First-principles data

With r2SCAN+rVV10, we obtain for a rearranged form of fluorinated rutile TiO2(110), with terminal F and bridging F, after replacing 3.5 O per nm² by 2 F each (1.15 nm² cell) (remark: a rebuilt layer, which a real surface needn't reach; sensitive to the slab's thickness) a Bader charge before modification (mean), lifted surface Ti bonded to 4 added F of 2.40 e and a final mean Bader charge on lifted surface Ti with 4 bonds to added F of 2.49 e. With scalar-relativistic r2SCAN, we obtain for an isolated pair of neutral Mg and Ge atoms (lowest electronic state found, the interaction energy over the bare nuclei's repulsion) (remark: not checked against measurements) a screening function Φ(R = 1.8 Å) of 0.000817, a screening function Φ(R = 2 Å) of 9.94e-05, a screening function Φ(R = 2.2 Å) of -0.000315 and a screening function Φ(R = 2.4 Å) of -0.000523. With r2SCAN-D4/SMD//B3LYP-D4, we obtain for the B(OH)F-OSi(OH)3 + H3PO4 reaction in water (B–O cleavage, borosilicate glass cluster model) (3 additional explicit water molecules, 1 M etchant, associative mechanism) (remark: this method missed its lab check) a ΔG‡(25 °C, largest rise from reactants or any earlier minimum) of 44.3 kJ/mol and a log10 of the pseudo-first-order Eyring rate constant per bond in s⁻¹ at 25 °C and 1 mol/L etchant of 5.0. With transition-state theory on optB88-vdW//r2SCAN+rVV10, we obtain for the reaction Ru(tmm)(CO)3 → Ru(tmm)(CO)2* + CO (Ru(tmm)(CO)3 = tricarbonyl(trimethylenemethane)ruthenium) at a full inhibitor layer of acetic acid (bound by AcOH + OH* → C2H3O2* + H2O; 3.4 per nm²) on amorphous WO3 with 4.1 OH per nm² (a model of tungsten's native oxide) (1.46 nm² cell, gas at 10 Pa) (remark: not checked against measurements; from a constrained structure, not a true saddle; one patch of a glass that a learned potential made; with estimated vibrations) a log10 of the site-normalized net reaction rate in s⁻¹ at 150 °C, with competing channels neglected of -9.0, a log10 of the site-normalized net reaction rate in s⁻¹ at 250 °C, with competing channels neglected of -7.5 and a log10 of the site-normalized net reaction rate in s⁻¹ at 350 °C, with competing channels neglected of -6.3. With r2SCAN with HSE06 band edges + a polaron self-interaction correction, we obtain for the Li_Y defect in cubic Y2O3 (substitutional 8a site bonded to 6 O, mean bond length at the site 2.28 Å, chemical-potential limit that minimises the formation energy, μ_Li − μ_Li(elemental) = -2.47 eV, μ_Y − μ_Y(elemental) = -8.04 eV) (remark: not checked against measurements) a charge-state -1 formation energy (E_F at the VB maximum) of 4.98 eV. Calculations on a free-standing (011) film of 8 cation layers cut from monoclinic (P21/c) ZrO2 (with 3 × (O replaced by NH) on each face per 38 Å² cell) with r2SCAN+rVV10 (remark: the same calculation in HSE06 missed its lab check; sensitive to the arrangement of H; the k-mesh can miss a band edge) yield a mean bulk-based ionization potential (IP) of the top and bottom surfaces of 5.66 eV. With r2SCAN with a full core hole, we obtain for an O atom (of a hydroxyl; neighbours Ga at 1.87 Å (which has 4 O), In at 2.22 Å (6 O); H at 0.980 Å; 0.98 Å from the defect) at interstitial H (charge +1; as a hydroxyl; nearest metals Ga at 2.4 Å, In at 2.7 Å, Ga at 2.8 Å, Zn at 2.9 Å and Ga at 2.9 Å) in low-density amorphous structure of InGaZnO4 at 5.53 grams per cubic centimetre (broadening = 1 eV, energy calibrated to expt. ZnO peak) (remark: such values missed their lab check; a learned potential made the glass) an oxygen K-edge XAS onset (0.25 Mb cross-section threshold) of 534.12 eV, a centroid energy of the O K-edge absorption spectrum between 528 and 548 eV of 539.41 eV and a position of the only O K-edge absorption peak of 537.8 eV. With PBEsol, we obtain for hexagonal Li2CuAs (P63/mmc) (geometry optimized at the r²SCAN level) a ballistic conductance per unit area across the (0001) plane of 0.0699 ×10¹⁵ S/m², a ballistic conductance per unit area across the (10-10) plane of 0.178 ×10¹⁵ S/m², a ballistic conductance per unit area across the (11-20) plane of 0.179 ×10¹⁵ S/m² and a ballistic conductance per unit area across the (10-11) plane of 0.167 ×10¹⁵ S/m². With r2SCAN, we obtain for an O atom (bonded to 1 In, 1 Ga and 1 Zn at 1.95 to 2.07 Å) in amorphous In-Ga-Zn oxide (In:Ga:Zn = 4:2:3) (defect-free, quenched sample 6) (remark: such values missed their lab check; a learned potential made the glass) an electric quadrupole coupling constant C_Q of the O-17 nucleus of 3.45 MHz and an EFG asymmetry parameter η of 0.11. With B3LYP-D4/C-PCM with no outer waters, we obtain for aqueous [Cu(NH3)3(H2O)2]²⁺ (square pyramidal, doublet) a highest vibrational wavenumber in the harmonic approximation of 3836 cm⁻¹. Calculations on the reaction AsH3 → AsH2* + H* (with the H going to the surface's O) on amorphous HfO2 with 6.7 OH per nm² (1.19 nm² cell, gas at 10 Pa) with transition-state theory on rev-vdW-DF2//r2SCAN+rVV10 (remark: this method missed its lab check on sticking probabilities; a by-product's leaving isn't counted; one patch of a glass that a learned potential made; other bonds change too; the product can fall back, so it assumes a further step that takes 1 s) yield a log10 of the site-normalized net reaction rate in s⁻¹ at 150 °C, with competing channels neglected of -16.3, a log10 of the site-normalized net reaction rate in s⁻¹ at 250 °C, with competing channels neglected of -15.5, a log10 of the site-normalized net reaction rate in s⁻¹ at 350 °C, with competing channels neglected of -14.9 and a log10 of the site-normalized net reaction rate in s⁻¹ at 450 °C, with competing channels neglected of -14.4. Calculations on hexagonal La5Pb3As (P63/mcm) (geometry optimized at the r²SCAN level) with r2SCAN + Boltzmann transport with a constant mean free path (remark: not checked against measurements; its Fermi surface is small, so slight doping could change this greatly) yield a transverse orbital magnetoresistance Δρ/ρ at Bλ = 100 T nm (averaged over three axes) of 8.6 %, a transverse orbital magnetoresistance Δρ/ρ at Bλ = 1000 T nm (averaged over three axes) of 270 %, a longitudinal orbital MR ratio [ρ(B) − ρ(0)]/ρ(0) at Bℓ = 100 T nm, three-axis mean of 2.5 % and a longitudinal orbital MR ratio [ρ(B) − ρ(0)]/ρ(0) at Bℓ = 1000 T nm, three-axis mean of 19 %. Calculations on the reaction Ta-N + H2O → Ta-OH + H-N of one molecule with one Ta-N bond in amorphous Ta3N5 network (minimum from a search over such bonds) with PBE0-D3(BJ) on r2SCAN+rVV10 geometries (remark: barely checked against measurements; a learned potential made the glass; probably about 0.2 eV too low, to judge by coupled cluster on molecules; the search is unsure in glasses with a metal; the molecule may have easier ways to react; the attacked bond doesn't fully break) yield a reaction barrier measured from the free molecule and the empty glass of -0.38 eV. With ωB97X-D3(BJ), we obtain for the reactant complex of the gas-phase reaction Hf(N(CH3)2)4 + cyclo[NHSiH2NHSiH2] → Hf(cyclo[NSiH2NHSiH2])(N(CH3)2)3 + HN(CH3)2 (singlet; second reactant: a molecular model of a silazane ring of two Si; surface modeled: silicon nitride) a d(H–N) for the bond formed by the reaction of 2.72 Å and a Mayer bond index of the H-N bond that the reaction creates of 0.00. Calculations on the reaction O-H* + Hf(NEtMe)4 → O-Hf(NEtMe)3* + HNEtMe (first ligand exchange) on hydroxylated h-La2O3(0001) with 10.0 OH/nm² (cell cross-section 1.20 nm² parallel to the surface) with transition-state theory on rev-vdW-DF2//r2SCAN+rVV10 (remark: r2SCAN+rVV10 missed its lab check on barriers; crowded by its periodic images) yield a base-10 logarithm of the rate constant (s⁻¹) at 100 °C, with the adsorbed state as the initial state of 10.7, a base-10 logarithm of the rate constant (s⁻¹) at 200 °C, with the adsorbed state as the initial state of 11.1, a base-10 logarithm of the rate constant (s⁻¹) at 300 °C, with the adsorbed state as the initial state of 11.4 and a base-10 logarithm of the rate constant (s⁻¹) at 400 °C, with the adsorbed state as the initial state of 11.6. With LC-ωPBE-D3(BJ)/SMD//B3LYP-D4, we obtain for Si-H scission by HF (aq., Si(SiH3)F2-H cluster for Si) (3 additional explicit water molecules, 1 M etchant, associative mechanism) (remark: this method missed its lab check) a ΔG‡(25 °C, largest rise from reactants or any earlier minimum) of 56.3 kJ/mol and a log10 of the pseudo-first-order Eyring rate constant per bond in s⁻¹ at 25 °C and 1 mol/L etchant of 2.9. With r2SCAN+rVV10//rev-vdW-DF2, we obtain for the decomposition of the RhI adsorbate to Rh and I adatoms on rhodium (111) (remark: the same calculation in rev-vdW-DF2 missed its lab check; the slab's lower magnetic state isn't used) an activation energy (E_a) relative to the adsorbed reactant state of 0.17 eV. With HSE06, we obtain for an O vacancy with added H near the interface of amorphous Al2O3 on amorphous InGa3Zn2O8 (0.3 Å into the amorphous InGa3Zn2O8 from interface 1) (remark: one site in one model; includes a wider rearrangement of the stack; a lower structure may be missing; the passivant doesn't stay bonded at the defect; its depth differs with its charge; not checked against measurements) a hydrogen binding energy with respect to interstitial H 5.5 Å into amorphous InGa3Zn2O8 (positive = bound), Fermi level at the valence-band maximum of amorphous InGa3Zn2O8 of -0.31 eV, a binding energy of H relative to interstitial H at 5.5 Å into the amorphous InGa3Zn2O8, positive for bound, E_F at the a-InGa3Zn2O8 midgap of -0.31 eV and a binding energy (positive if bound) relative to interstitial H 5.5 Å into the amorphous InGa3Zn2O8, Fermi level at the CBM of amorphous InGa3Zn2O8 of -0.31 eV. Calculations on the elementary step Ta(NH2)Cl5* → Ta(HCl)(NH)Cl4* on the N termination of ε-TaN(10-11) with rev-vdW-DF2 (remark: this method puts whole depositions too far uphill) yield a ΔE_rxn (species adsorbed separately) of 0.48 eV. With r2SCAN, we obtain for the Cl_O defect in α-TeO2 (P41212) a Q_Bader(Cl), q = +1 of -0.55 e and a Q_Bader(Cl), q = -1 of -0.61 e. Calculations on Mo-O bond breaking by H2O2(aq), without O-O scission, in MoO3 modeled as a MoO2(OH)-OMoO2OH cluster (3 additional explicit water molecules, 1 M etchant, pathway in which the metal first binds the incoming group) with LC-ωPBE-D3(BJ)/SMD//B3LYP-D4 (remark: this method missed its lab check; includes the metal's uptake of water; the metal may hold too few waters; forms with a further bridge, which can be much lower, were left out) yield a Gibbs free energy of the reactant complex relative to the separated reactants at 25 °C of 9.4 kJ/mol, a Gibbs free energy of the first intermediate (bond intact, new non-water ligand on the metal) relative to the separated reactants at 25 °C of 25.8 kJ/mol, a relative Gibbs energy ΔG of INT2 (bond uncleaved, incoming non-water group bound to the metal, 25 °C, separated reactants as zero) of 31.3 kJ/mol, a Gibbs free energy of TS3 (Mo-O bond cleavage) relative to the separated reactants at 25 °C of 52.4 kJ/mol and a relative free energy of the product complex (PC) at 25 °C, with the sum of the isolated reactants set to zero of 28.3 kJ/mol. With transition-state theory on RPBE//r2SCAN+rVV10, we obtain for the reaction Ge2H6(g) → Ge2H5* + H* (dissociative adsorption) at two neighbouring rebonded atoms at a step's foot (bare Si and bare Si) on otherwise H-covered Si(001)-(2×1) with SB steps (rebonded) (cell cross-section 4.73 nm² parallel to the surface) (remark: r2SCAN+rVV10 missed its lab check on barriers; the saddle may be that of another motion) a log₁₀ of the rate of crossing the barrier from the gas, per free site, in s⁻¹, at p = 1 Torr and T = 400 °C of 1.1, a log₁₀ of the rate of crossing the barrier from the gas, per free site, in s⁻¹, at p = 1 Torr and T = 600 °C of 1.2, a log₁₀ of the rate of crossing the barrier from the gas, per free site, in s⁻¹, at p = 1 Torr and T = 800 °C of 1.3 and a log₁₀ of the rate of crossing the barrier from the gas, per free site, in s⁻¹, at p = 1 Torr and T = 1000 °C of 1.4. Calculations on gaseous TeH(SH) (name: hydrido(sulfanyl)tellurium) with B2GP-PLYP-D3(BJ)//ωB97X-D3(BJ) (remark: not checked against measurements) yield a vertical IP of 8.84 eV, an adiabatic ionization energy (AIE) of 8.35 eV, an electron affinity (vertical) of 0.05 eV, an EA (adiabatic) of 1.05 eV and an anion vertical detachment energy of 1.89 eV. With r2SCAN on HSE06 geometries, we obtain for As on Si's site next to interstitial O in alpha-quartz SiO2 (P3221) (charge 0, spin 1/2, about C1 symmetry, nucleus: O with 1 Si at 1.62 Å and 1 As at 1.78 Å, 2.2 Å from the atom with the most spin) (remark: in a test radical the isotropic part was over 25% off the all-electron value) a Fermi contact hyperfine coupling a_iso of ¹⁷O of -25.0 MHz and a ¹⁷O anisotropic hfi parameter (A∥ − a)/2 of -33.7 MHz. With ωB97M-V//ωB97X-D3(BJ), we obtain for the product complex of the gas-phase ligand exchange Al(N(CH3)2)3 + AlH3 → AlH(N(CH3)2)2 + AlH2(N(CH3)2) (singlet) (remark: not checked against measurements) a relative enthalpy at 298 K (vs. separated reactants) of -250.5 kJ/mol. With PBEsol (partly with r2SCAN force constants) + T-matrix and Boltzmann transport, we obtain for the Zn_C defect in 4H-SiC (P63mc) (polytype 4H, C h-site, defect charge +1, spin 2S = 3, no carrier-phonon scattering, N_def = 1×10²⁰ cm⁻³, orientational average) (remark: the same calculation in r2SCAN missed its lab check on dopants that give free carriers; leaves out scattering by the defect's spin or reorientation; from a small supercell, whose images affect the defect strongly) a phonon thermal conductivity at room temperature with the defect's mass mismatch but unchanged force constants of 206 W/(m K). Calculations on H interstitial in amorphous In2O3 (number of atoms: 180, sample index: 7, Fermi level: CBM, reference: ½H2) with r2SCAN (remark: a learned potential made the glass; not checked against measurements; includes a lasting rearrangement of the glass) yield a ΔE_f of OH adjacent to two trapped electrons at its lowest-energy site (q = -1) of 0.23 eV. Calculations on the reaction Ir(CH2CHCHCH2)Cp(g) + 5/8 CH3OH(g) → Ir(s) + 9/4 CH2CHCHCH2(g) + 5/8 CO(g) with RPBE//rev-vdW-DF2 (remark: this method missed its lab check, putting depositions too far uphill) yield an electronic reaction energy ΔE_r of 0.08 eV, a ΔG_rxn (200 °C, each gas at 1 bar) of -1.21 eV, a ΔG_rxn (300 °C, each gas at 1 bar) of -1.45 eV and a ΔG_rxn (400 °C, each gas at 1 bar) of -1.70 eV. Calculations on an O vacancy in amorphous In-Ga oxide (In:Ga = 1:1) (Fermi level at the conduction band minimum, against ½O2) with HISS (remark: a learned potential made the glass; not checked against measurements) yield a σ(E_f) at the most stable site across samples, q = +2 of 0.36 eV and a σ(E_f) at the most stable site across samples, q = 0 of 0.27 eV. With r2SCAN-D4//ωB97X-D3(BJ), we obtain for the gas-phase silylation WCl5 + SiH2Cl2 → W(SiHCl2)Cl4 + HCl (remark: not checked against measurements; strong spin-orbit coupling is left out) a ΔH‡ (298 K, doublet path, vs. separated reactants) of 108.8 kJ/mol. Calculations on gaseous SeCl(OH) with PBE0-D3(BJ) yield a Se-Cl bond length (central atom to ligand) of 2.161 Å, a Se-O bond length (central atom to ligand) of 1.773 Å, a q_IAO of the central Se of 0.54 e and an atoms-in-molecules (AIM) charge of the central Se atom of 0.82 e. With harmonic transition-state theory on optB88-vdW//rev-vdW-DF2, we obtain for the reaction CH2CHCH* → CHCHCH* + H* on Si-terminated PtSi(011) (axes b < a < c) (remark: the same calculation in rev-vdW-DF2 missed its lab check on barriers; the barrier may be too low, as DFT didn't follow the whole path) a log10(k_f/s⁻¹) at 200 °C of -2.5, a log10(k_f/s⁻¹) at 300 °C of 0.2, a log10(k_f/s⁻¹) at 400 °C of 2.1 and a lg(k_rev/s⁻¹) at 300 °C, site-normalised, unit coverages of 2.6.